Calculations on the recoil ejection of SiCl from the surface of β-Si3N4(0001) with 6.0 NH2 and 6.0 NH per nm², then modified (NH2 replaced by Cl: 0.7 per nm²) (kick along the outward normal to the group SiCl as a whole, which has 3 Si-N bonds to the surface and whose Si lies 2.30 Å below the highest atom, 1.50 nm² cell at 0 K) with r²SCAN molecular dynamics (remark: not checked against measurements) yield an estimated kinetic energy remaining in the outward motion of Si once free of the surface, given a recoil of 37.37 eV of 1.35 eV and an estimated kinetic energy remaining in the outward motion of Si once free of the surface, given a recoil of 39.48 eV of 3.69 eV.